Simulation summary

Within PBEsol ΔSCF on r²SCAN geometries, a pair made of oxygen-site fluorine and hafnium-site yttrium in ordered Hf0.5Zr0.5O2 [Pc, no. 7] (polar orthorhombic phase, Hf and Zr in alternate (001) planes, charge 0, on the O site with 2 Hf at 2.04 to 2.13 Å and 1 Zr at 2.17 Å, atom: Y with 1 F at 2.20 Å and 6 O at 2.20 to 2.33 Å, part of the defect) (remark: such values missed their lab check, which had only other elements) is found to have an Y 3d core-level shift with respect to Y_Hf in the -1 charge state of 0.41 eV.